formula, case, functional, remark, ΔE_seg relative to the lowest-energy bulk site in RuAl (negative values favor segregation) [eV]
O_i at the 52.2° Σ75 (3 -4 0)/(2 -11 10) asymmetric GB in RuAl (CsCl type), "site ranked 2 of 127 by stability with a machine-learned interatomic potential (1 = most stable), 0.75 solute atoms/nm²", r2SCAN meta-GGA, not checked against measurements; it moved off that site as it relaxed, -1.89